{"compound": "half-Heusler HfPtSn", "system": "element: Pt", "method": "r²SCAN+rVV10, harmonic", "r2SCAN rms vibrational amplitude of Pt per Cartesian direction at 298 K [angstrom]": 0.062}